Task: estimate the r2SCAN with independent particles and HSE06's gap result for Bi2(SO4)3 (C2/c).
Answer: Vd 41.1, polarization-dependent absorption edge shift 0.06 eV, high-frequency dielectric constant ε∞ in the independent-particle approximation 3.06, photovoltaic efficiency limit for an absorber thickness of 500 nm 0.0 % and linear absorption coefficient at a wavelength of 589 nm 0.00 per μm

Q: What does r2SCAN with independent particles and HSE06's gap give for YAlN2 (Pna2_1)?
A: The Vd is 22.7, the polarization-dependent absorption edge shift is 0.13 eV, the high-frequency dielectric constant ε∞ in the independent-particle approximation is 5.06, the photovoltaic efficiency limit for an absorber thickness of 500 nm is 0.1 % and the linear absorption coefficient at a wavelength of 589 nm is 0.00 per μm.

Q: What does r2SCAN+rVV10 with independent particles and HSE06's gap give for ordered Mg0.75Zn0.25O (Pm-3m)?
A: The Vd is 51.2.

Q: What does r2SCAN with independent particles and HSE06's gap give for Zn3BeS4 (I-42m)?
A: The Vd is 22.7, the polarization-dependent absorption edge shift is 0.06 eV and the high-frequency dielectric constant ε∞ in the independent-particle approximation is 5.18.

Task: estimate the r2SCAN with independent particles and HSE06's gap result for CaSnO3 (Pnma).
Answer: Vd 36.4, polarization-dependent absorption edge shift 0.15 eV, high-frequency dielectric constant ε∞ in the independent-particle approximation 3.66, photovoltaic efficiency limit for an absorber thickness of 500 nm 0.0 % and linear absorption coefficient at a wavelength of 589 nm 0.00 per μm